| compound | space group | case | theory | remark | surface energy [J m-2] |
|---|---|---|---|---|---|
| Fe8Al(12-32) | #148 | - | r2SCAN | - | 2.44 |
| CrThS3(1 0 1) | #62 | - | r2SCAN+rVV10 | - | 0.96 |
| Sc3VO6(0001) | #148 | - | r2SCAN | - | 1.40 |
| Th3IrO4H4 | P4/mmm | (101) surface | r2SCAN+rVV10 | - | 1.21 |
| NbMn4P5 | P-6m2 | (10-13) surface | r2SCAN | perhaps lowered by a distortion | 1.44 |
| Ba2Si(BF4)2F6(0 0 1) | #12 | - | r2SCAN | - | 0.25 |
| MgFeIr2(2 1 0) | #225 | - | r2SCAN | - | 2.44 |
| Nb4MoAs4(1 1 0) | #87 | - | PBEsol | - | 1.03 |
| Li3YMn2Zr2N6(0 1 0) | #7 | - | r2SCAN | - | 1.67 |
| Na6Cd2O2(O2)3(10-14) | #160 | - | r2SCAN+rVV10 | may be polar | 0.87 |
| Cs8CrO5(N3)3F(1 0 1) | #1 | NM calculation | r2SCAN+rVV10 | perhaps lowered by a distortion | 0.26 |
| Bi6RuO12(1 0 -1) | #2 | - | r2SCAN | - | 0.31 |
| Fe2ZnGa(1 0 0) | #123 | - | r2SCAN | - | 1.75 |
| CrNb2N3(11-20) | #189 | - | r2SCAN | - | 2.51 |
| BeSiN2(01-12) | #155 | - | r2SCAN | - | 1.65 |
| YFe2Ge2(1 0 2) | #139 | - | r2SCAN | - | 1.43 |
| Zr3Ir4Zn(2 1 1) | #229 | - | r2SCAN | - | 1.66 |
| chalcopyrite MgSiSb2(1 0 1) | - | - | r2SCAN | - | 0.62 |
| FeRhAl2 | P4/mmm | (111) surface | r2SCAN | - | 2.09 |
| KSb(1 0 1) | #14 | - | r2SCAN | - | 0.19 |
| LiPd2Al | I4/mmm | (101) surface | r2SCAN | - | 1.37 |
| LiB2H7(1 1 3) | #91 | - | r2SCAN | perhaps lowered by a distortion | 0.14 |
| CaTcSiO5(1 1 -1) | #15 | - | r2SCAN | - | 1.41 |
| MnPd4Ag | P4/mmm | (100) surface | r2SCAN | - | 1.58 |